DFT results

compound & space group & method & E_f [eV atom⁻¹] \\
\hline
Sn₃S₂SeTe₃ & #146 & BEEF-vdW & -0.18 \\
CoPt₂Fe₂Mn & #123 & PET-OMat-S (machine-learned potential) & -0.19 \\